Simulation summary

At the DFT-PBEsol level, iron-site indium (In_{Fe}) (next to 4 Fe and 4 Ge) in D03 Fe3Ge (8.33% In-doped) shows a density of states within about 0.4 eV of the Fermi level of 0.797 states/eV per atom, a spin polarisation near the Fermi level of -11.77 %, a net spin moment of the cell of 20.89 μB and a largest spin moment on one atom of 2.478 μB. According to hybrid DFT (HSE06), platinum-site iron (Fe_{Pt}) (next to 8 Al, 1 Cu, 1 Ni and 4 Pt) in Pt2Ni3CuAl6 (Amm2, No. 38) (on 1 of 4 sublattice sites) has a density of states within about 0.4 eV of the Fermi level of 0.242 states/eV per atom, a spin polarisation near the Fermi level of -2.82 %, a net spin moment of the cell of 1.448 μB and a largest spin moment on one atom of 2.008 μB. At the r2SCAN+SOC level, La2Pt3InGe4 (P-4m2, No. 115) shows a density of states within about 0.4 eV of the Fermi level of 0.317 states/eV per atom. According to DFT-PBEsol, a neutral Sr vacancy in Sr2Au4ZnSi3 (P-4m2) (30-atom cell) has a density of states within about 0.4 eV of the Fermi level of 0.396 states/eV per atom. At the optB88-vdW level, a neutral native hafnium interstitial (Hf_{i}) in HfSeTe (C2/m, No. 12) (simulation box of 36 atoms) shows a density of states within about 0.4 eV of the Fermi level of 0.333 states/eV per atom. According to r2SCAN+rVV10, NbVMo3 (C2/c, No. 15) has a density of states within about 0.4 eV of the Fermi level of 0.595 states/eV per atom. At the DFT (r2SCAN) level, cobalt-site platinum (Pt_{Co}) in CaRuCoSi2 (I-4m2, No. 119) (on 1 of 5 sublattice sites) shows a density of states within about 0.4 eV of the Fermi level of 0.438 states/eV per atom. According to DFT-PBEsol, ordered CoGe1.5Si0.5 (Aem2, No. 39) has a density of states within about 0.4 eV of the Fermi level of 0.408 states/eV per atom. According to HSEsol, neutral interstitial hydrogen (H_{i}) in YPdAs2 (C2/m, No. 12) (simulation box of 32 atoms) (remark: doubtful: the cells may differ in a second way, such as a distortion that only some of them made, so their differences needn't come from the stated change) has a density of states within about 0.4 eV of the Fermi level of 0.420 states/eV per atom. According to DFT-PBEsol, a neutral vacant zirconium site (Va_{Zr}) (13-fold site) in Zr4Co7Ge3Si3 (R3m, No. 160) (simulation box of 34 atoms) (remark: doubtful: the average over energy may be far from the value at the Fermi level itself, and can even change the other way) has a density of states within about 0.4 eV of the Fermi level of 0.536 states/eV per atom. According to BEEF-vdW, a neutral vacant platinum site (Va_{Pt}) (site 2 of 3) in La2Pt4InSi3 (P-4m2, No. 115) (simulation box of 30 atoms) has a density of states within about 0.4 eV of the Fermi level of 0.519 states/eV per atom. At the r2SCAN+rVV10 level, titanium-site scandium (Sc_{Ti}) (7-fold site) in Ti5Se4 (I4/m, No. 87) (on 1 of 15 sublattice sites) shows a density of states within about 0.4 eV of the Fermi level of 0.761 states/eV per atom.